{"compound": "Li2 Nb1 O6 Sb1", "space_group": "R3̄", "system": "under uniaxial strain of -2% in the [112̄0] direction", "method": "DFT (PBEsol)", "remark": "doubtful", "electron band mass [m_0]": 0.74}